Crystal  Space group  Functional  Result
AlB3N4  P3m1  GW (G0W0 from PBE)  calculated smallest direct gap 6.596 eV
monoclinic Li2 Nb4 O11  #12  DFT-HSE06  calculated smallest direct gap 4.152 eV
monoclinic Cr4 Fe1 O8 Zn1  #8  PBE+U  largest spin moment on one atom 3.720 μB
tetragonal Mn1 Ni1 O2  #141  PW91  net moment 1.55 μB/atom